Calculations on Hf(NH₂)(HI)I₂ adsorbed on the Hf/N-terminated HfN(100) surface with rev-vdW-DF2 (remark: the program warned about an electronic state) yield a Hf–N bond length in the adsorbate of 2.19 angstrom and a d_max(N-H) within the adsorbate of 1.03 angstrom.